Task: estimate the LAK on r2SCAN geometries result for a Zn atom (bonded to 4 O; 3.18 Å from the defect) at an O vacancy holding two H (charge 0; as two H on metals; the missing O was bonded to 3 In and 1 Ga; nearest metals Ga at 1.7 Å, In at 2.1 Å, In at 2.3 Å, In at 2.6 Å and Zn at 3.4 Å) in InGaZnO4 in the amorphous phase (remark: such values missed their lab check; a learned potential made the glass).
Answer: quadrupole coupling C_Q of ⁶⁷Zn -15.8 MHz

Q: What does r2SCAN with semicore states give for a Zn atom (bonded to 4 O at 1.92 to 2.08 Å) in amorphous indium gallium zinc oxide with an atomic ratio of In:Ga:Zn = 1:3:2 (sample 3, generated by quenching, no defect introduced) (remark: such values missed their lab check; a learned potential made the glass)?
A: The quadrupole coupling C_Q of ⁶⁷Zn is 17.9 MHz.

Task: estimate the LAK on r2SCAN geometries result for a Zn atom (bonded to 4 O at 1.96 to 2.17 Å) in amorphous In-Zn oxide (In:Zn = 1:3) (defect-free, quenched sample 1) (remark: such values missed their lab check; a learned potential made the glass).
Answer: quadrupole coupling C_Q of ⁶⁷Zn 46.2 MHz

Q: What does LAK on r2SCAN geometries give for a Zn atom (bonded to 3 O; to 4 O without the defect; 3.64 Å from the defect) at interstitial H (charge -1; as H on metal; nearest metals Zn at 1.7 Å, In at 2.0 Å, In at 2.8 Å, In at 3.0 Å and Zn at 3.1 Å) in amorphous In-Ga-Zn oxide (In:Ga:Zn = 5:1:6) (remark: such values missed their lab check; a learned potential made the glass; usually not the lowest form at this charge)?
A: The quadrupole coupling C_Q of ⁶⁷Zn is 45.2 MHz.

Q: What does LAK on r2SCAN geometries give for a Zn atom (neighbours O at 1.84, 1.91 and 1.95 Å; nearest metal Zn at 2.90 Å; 2.45 Å from the defect) at an O vacancy (charge +2; the missing O was bonded to 1 In, 1 Ga and 1 Zn; nearest metals Ga at 2.3 Å, Zn at 2.4 Å, In at 2.5 Å, Ga at 2.7 Å and Zn at 3.2 Å) in amorphous indium gallium zinc oxide with an atomic ratio of In:Ga:Zn = 1:3:6 (remark: such values missed their lab check; a learned potential made the glass)?
A: The quadrupole coupling C_Q of ⁶⁷Zn is 48.3 MHz and the field-gradient asymmetry η is 0.59.

Task: estimate the LAK on r2SCAN geometries result for a Zn atom (bonded to 4 O at 1.95 to 2.01 Å) in amorphous indium gallium zinc oxide with an atomic ratio of In:Ga:Zn = 1:1:2 (sample 3, generated by quenching, no defect introduced) (remark: such values missed their lab check; a learned potential made the glass).
Answer: quadrupole coupling C_Q of ⁶⁷Zn 14.3 MHz

Q: What does LAK on r2SCAN geometries give for a Zn atom (bonded to 4 O; 3.25 Å from the defect) at an O vacancy holding one H (charge -1; as H on metal; the missing O was bonded to 3 In and 1 Zn; nearest metals In at 2.2 Å, In at 2.2 Å, Zn at 2.3 Å, In at 2.3 Å and Ga at 3.2 Å) in amorphous In-Ga-Zn oxide (In:Ga:Zn = 4:2:3) (remark: such values missed their lab check; a learned potential made the glass; it may ionize in a larger cell; metals trap two of the electrons, and in HSE06 such forms are almost never as stable as charge +1)?
A: The quadrupole coupling C_Q of ⁶⁷Zn is 27.4 MHz.

Q: What does r²SCAN give for a Zn atom (bonded to 5 O; 3.61 Å from the defect) at an O vacancy (charge 0; the missing O was bonded to 1 In, 1 Ga and 1 Zn; nearest metals Ga at 1.4 Å, In at 1.8 Å, Zn at 2.5 Å, In at 3.5 Å and In at 3.5 Å) in amorphous indium gallium zinc oxide with an atomic ratio of In:Ga:Zn = 1:1:4 (remark: such values missed their lab check; a learned potential made the glass)?
A: The quadrupole coupling C_Q of ⁶⁷Zn is 7.0 MHz and the field-gradient asymmetry η is 0.36.

Task: estimate the HSE06 on r2SCAN geometries result for a Zn atom (neighbours O at 1.92, 1.96 and 2.00 Å; H at 1.69 Å; nearest metal Zn at 3.01 Å; 1.69 Å from the defect) at interstitial H (charge -1; as H on metal; nearest metals Zn at 1.7 Å, Zn at 1.8 Å, In at 2.2 Å, Zn at 3.3 Å and Zn at 3.3 Å) in amorphous In-Zn oxide (In:Zn = 1:1) (remark: such values missed their lab check; a learned potential made the glass; usually not the lowest form at this charge; includes a lasting rearrangement of the glass).
Answer: quadrupole coupling C_Q of ⁶⁷Zn 8.8 MHz and field-gradient asymmetry η 0.82

Q: What does HSE06 on r2SCAN geometries give for a Zn atom (bonded to 4 O; 3.75 Å from the defect) at an O vacancy (charge 0; the missing O was bonded to 1 Ga and 2 Zn; nearest metals Zn at 1.4 Å, Ga at 1.5 Å, Zn at 2.2 Å, Ga at 3.2 Å and Ga at 3.5 Å) in amorphous Ga-Zn-O with Ga:Zn = 1:2 (remark: such values missed their lab check; a learned potential made the glass; the sign means little, as η is near 1)?
A: The quadrupole coupling C_Q of ⁶⁷Zn is -19.9 MHz.

Q: What does HSE06 on r2SCAN geometries give for a Zn atom (bonded to 4 O; 2.58 Å from the defect) at interstitial H (charge +1; as a hydroxyl; nearest metals Ga at 2.4 Å, Zn at 2.6 Å, In at 2.7 Å, Ga at 2.8 Å and In at 2.9 Å) in amorphous indium gallium zinc oxide with an atomic ratio of In:Ga:Zn = 2:2:1 (remark: such values missed their lab check; a learned potential made the glass)?
A: The quadrupole coupling C_Q of ⁶⁷Zn is -37.4 MHz.

Task: estimate the LAK on r2SCAN geometries result for a Zn atom (bonded to 5 O; 2.60 Å from the defect) at interstitial H (charge -1; as a hydroxyl; nearest metals Zn at 2.3 Å, Zn at 2.6 Å, Zn at 2.6 Å, Zn at 2.6 Å and Zn at 2.7 Å) in amorphous In-Zn-O with In:Zn = 1:2 (remark: such values missed their lab check; a learned potential made the glass; it may ionize in a larger cell; metals trap two of the electrons, and in HSE06 such forms are almost never as stable as charge +1).
Answer: quadrupole coupling C_Q of ⁶⁷Zn -20.5 MHz

Q: What does HSE06 on r2SCAN geometries give for a Zn atom (bonded to 4 O; 3.24 Å from the defect) at an O vacancy holding one H (charge -1; as H on metal; the missing O was bonded to 1 Ga and 3 Zn; nearest metals Ga at 1.5 Å, Zn at 1.7 Å, Zn at 1.8 Å, Zn at 2.0 Å and Ga at 3.3 Å) in amorphous Ga-Zn oxide (Ga:Zn = 1:1) (remark: such values missed their lab check; a learned potential made the glass; metals trap two of the electrons, and in HSE06 such forms are almost never as stable as charge +1)?
A: The quadrupole coupling C_Q of ⁶⁷Zn is -32.7 MHz.

Q: What does r²SCAN give for a Zn atom (bonded to 4 O; 3.81 Å from the defect) at an O vacancy holding one H (charge +1; as H on metal; the missing O was bonded to 4 Zn; nearest metals Zn at 1.7 Å, Zn at 2.1 Å, Zn at 2.8 Å, Zn at 3.2 Å and Zn at 3.6 Å) in amorphous Ga-Zn oxide (Ga:Zn = 1:5) (remark: such values missed their lab check; a learned potential made the glass; includes a lasting rearrangement of the glass; the sign means little, as η is near 1)?
A: The quadrupole coupling C_Q of ⁶⁷Zn is -10.3 MHz and the field-gradient asymmetry η is 0.99.